Computed values

DFT (r2SCAN) gives Ba3CuSi2 (Pnma, no. 62) a mean Bader basin volume (Ba) of 32.1 Å³, a mean Bader basin volume (Cu) of 20.8 Å³ and a mean Bader basin volume (Si) of 39.4 Å³. r2SCAN+U+rVV10 gives MnFeI4 (P-42c) a mean Bader basin volume (Mn) of 16.5 Å³, a mean Bader basin volume (Fe) of 15.9 Å³ and a mean Bader basin volume (I) of 48.9 Å³. DFT (r2SCAN) gives MnPd14Au (P4/mmm) a mean Bader basin volume (Mn) of 10.9 Å³, a mean Bader basin volume (Pd) of 15.3 Å³ and a mean Bader basin volume (Au) of 16.8 Å³. r2SCAN+U gives Ba2PuNbO6 (C2/m, no. 12) a mean Bader basin volume (Ba) of 23.3 Å³, a mean Bader basin volume (Pu) of 17.3 Å³, a mean Bader basin volume (Nb) of 8.9 Å³ and a mean Bader basin volume (O) of 14.1 Å³. DFT (r2SCAN) predicts that Sc4Mg5Hf (P4/mmm, no. 123) has a mean Bader basin volume (Sc) of 17.9 Å³, a mean Bader basin volume (Mg) of 21.7 Å³ and a mean Bader basin volume (Hf) of 47.6 Å³. DFT (r2SCAN) predicts that Ti4TaBi (P-1, no. 2) has a mean Bader basin volume (Ti) of 14.6 Å³, a mean Bader basin volume (Ta) of 24.3 Å³ and a mean Bader basin volume (Bi) of 30.8 Å³. DFT (r2SCAN) gives Y3RuSi3 (C2/m, no. 12) a mean Bader basin volume (Y) of 16.4 Å³, a mean Bader basin volume (Ru) of 22.0 Å³ and a mean Bader basin volume (Si) of 23.7 Å³. DFT (r2SCAN) predicts that NiPd2Pt5 (I4/mmm, no. 139) has a mean Bader basin volume (Ni) of 9.8 Å³, a mean Bader basin volume (Pd) of 14.1 Å³ and a mean Bader basin volume (Pt) of 16.0 Å³. DFT (r2SCAN) predicts that Al2Te4O11 (P2_1/c, no. 14) has a mean Bader basin volume (Al) of 3.2 Å³, a mean Bader basin volume (Te) of 19.5 Å³ and a mean Bader basin volume (O) of 14.5 Å³. r2SCAN+rVV10 predicts that SrBiCuTe3 (P2_1/m, no. 11) has a mean Bader basin volume (Sr) of 20.6 Å³, a mean Bader basin volume (Bi) of 25.4 Å³, a mean Bader basin volume (Cu) of 15.6 Å³ and a mean Bader basin volume (Te) of 42.1 Å³. DFT (r2SCAN) gives Ag3SnI2F6 (C2/m, no. 12) a mean Bader basin volume (Ag) of 19.9 Å³, a mean Bader basin volume (Sn) of 9.5 Å³, a mean Bader basin volume (I) of 35.9 Å³ and a mean Bader basin volume (F) of 15.7 Å³. r2SCAN+rVV10 predicts that C2H12F6N2Si (C2/c) has a mean Bader basin volume (N) of 13.0 Å³, a mean Bader basin volume (H) of 4.4 Å³, a mean Bader basin volume (Si) of 2.3 Å³, a mean Bader basin volume (C) of 9.2 Å³ and a mean Bader basin volume (F) of 15.0 Å³.